Computed values

Q: What does PBEsol give for NbAlCr$_2$Se$_6$ (space group R3)?
A: The density of states within about 0.2 eV of the Fermi energy is 0.319 states/eV per atom, the spin polarization P close to the Fermi level is -53.22 % and the largest on-site spin moment is 2.513 μ_B.

Task: estimate the LDA result for AlLa$_3$ (space group Pm$\bar{3}$m).
Answer: density of states within about 0.2 eV of the Fermi energy 1.238 states/eV per atom and average electron speed at the Fermi level 3.491 10⁵ m/s

Q: What does WC+SOC give for LiZn (space group Pm$\bar{3}$m)?
A: The density of states within about 0.2 eV of the Fermi energy is 0.306 states/eV per atom and the average electron speed at the Fermi level is 10.57 10⁵ m/s.

Task: estimate the PBEsol result for ordered In$_{0.5}$Ga$_{0.5}$N (space group P$\bar{6}$m2).
Answer: density of states within about 0.2 eV of the Fermi energy 0.008 states/eV per atom

Q: What does PBEsol give for Fe2NiPdB4 (space group Pm)?
A: The density of states within about 0.2 eV of the Fermi energy is 0.343 states/eV per atom, the spin polarization P close to the Fermi level is -22.61 % and the largest on-site spin moment is 0.465 μ_B.

Q: What does PBE give for RePC (space group Pmm2)?
A: The density of states within about 0.2 eV of the Fermi energy is 0.326 states/eV per atom.

Task: estimate the PBE result for GaIn$_4$NAs$_4$ (space group I4mm) (remark: doubtful).
Answer: density of states within about 0.2 eV of the Fermi energy 0.429 states/eV per atom

In experiments on Pt (Fm-3m), the shear modulus is 60.8 GPa (293 K), the Young's modulus is 168 GPa (fcc), the C11 is 347 GPa (cubic, single crystal, 298 K) and the C12 is 250.7 GPa (single crystal, 300 K).
Q: What does LDA give for face-centered cubic Pt?
A: The density of states within about 0.2 eV of the Fermi energy is 1.736 states/eV per atom, the average electron speed at the Fermi level is 4.438 10⁵ m/s, the G$_{VRH}$ is 73.42 GPa, the aggregate Young's modulus Y (VRH) is 204.2 GPa, the C$_{11}$ is 385.8 GPa and the C$_{12}$ is 272.7 GPa.

Q: What does LDA give for Cd$_2$RhV (space group Fm$\bar{3}$m) (remark: doubtful)?
A: The density of states within about 0.2 eV of the Fermi energy is 1.416 states/eV per atom and the average electron speed at the Fermi level is 1.290 10⁵ m/s.

Task: estimate the AM05 result for Hg$_2$La (space group P6/mmm) (ε$_{biax}$ = -1% in the (0001) plane).
Answer: density of states within about 0.2 eV of the Fermi energy 0.797 states/eV per atom, average electron speed at the Fermi level 4.845 10⁵ m/s and mean in-plane stress σ$_∥$ (positive = tensile) -2.102 GPa

Task: estimate the WC result for Pd$_2$LaGe$_2$ (space group I4/mmm).
Answer: density of states within about 0.2 eV of the Fermi energy 0.560 states/eV per atom

Task: estimate the WC result for Hg$_3$Se$_2$Te (space group P$\bar{3}$m1) (remark: doubtful).
Answer: density of states within about 0.2 eV of the Fermi energy 0.426 states/eV per atom

Q: What does PBE give for Mg2Cu5 (space group I4/mmm)?
A: The density of states within about 0.2 eV of the Fermi energy is 0.323 states/eV per atom.

Task: estimate the LDA result for cubic ZrO (remark: doubtful).
Answer: density of states within about 0.2 eV of the Fermi energy 0.434 states/eV per atom

Task: estimate the PBE result for TiTaGe2Si2 (space group C2).
Answer: density of states within about 0.2 eV of the Fermi energy 0.304 states/eV per atom

Q: What does PBEsol give for PdPtTe2 (space group P-3m1) (at 3 GPa)?
A: The density of states within about 0.2 eV of the Fermi energy is 0.514 states/eV per atom.

Q: What does PBEsol give for WMoSi4 (space group C2/m)?
A: The density of states within about 0.2 eV of the Fermi energy is 0.089 states/eV per atom.

Q: What does WC give for cubic antiperovskite AlLa$_3$N?
A: The density of states within about 0.2 eV of the Fermi energy is 0.538 states/eV per atom.

Q: What does r2SCAN give for La2FeScO6 (space group P4/mmm) (at 5 GPa)?
A: The density of states within about 0.2 eV of the Fermi energy is 0.223 states/eV per atom and the spin polarization P close to the Fermi level is -24.47 %.

Task: estimate the LDA result for MoGeO$_4$ (space group Cmmm).
Answer: density of states within about 0.2 eV of the Fermi energy 0.426 states/eV per atom, G$_{VRH}$ 125.1 GPa, aggregate Young's modulus Y (VRH) 325.1 GPa, VRH Poisson's ratio 0.299, polycrystalline longitudinal sound velocity 8.209 km/s and isotropic aggregate V$_S$ 4.393 km/s

In experiments on MnS (α, Fm-3m), the ordered moment is 5 μB (for Mn, low temperature, neutron diffraction).
Q: What does WC give for MnS (space group P63/mmc) (remark: not the ground state)?
A: The density of states within about 0.2 eV of the Fermi energy is 0.701 states/eV per atom, the average electron speed at the Fermi level is 3.378 10⁵ m/s, the spin polarization P close to the Fermi level is 15.60 % and the largest on-site spin moment is 3.928 μ_B.

Task: estimate the r2SCAN result for InBSb2 (space group P-4m2) (+2% biaxial strain in the (001) plane, other dimensions held).
Answer: density of states within about 0.2 eV of the Fermi energy 0.073 states/eV per atom, elastic strain energy 8.134 meV per atom and mean in-plane stress σ$_∥$ (positive = tensile) 2.492 GPa

Q: What does LAK give for W$_6$Nb (space group Fmmm) (uniaxially strained by -2% along [100]) (remark: doubtful: the k-mesh, or the interpolation on it, may be too coarse)?
A: The density of states within about 0.2 eV of the Fermi energy is 0.358 states/eV per atom.

Task: estimate the PBEsol result for Ag$_3$Se$_2$ (space group P$\bar{4}$2$_1$m) (lattice parameters set to Cu$_3$Se$_2$ values).
Answer: density of states within about 0.2 eV of the Fermi energy 0.685 states/eV per atom